We ran PBEsol on monoclinic PtLiAgH2 in C2/c and found that its mean distance from Ag to its nearest neighbour is 1.897 Å.